1. tetragonal Cs2TaSBr5 (I4mm): r2SCAN unit-cell parameter a 7.540 angstrom, cell length c 11.13 angstrom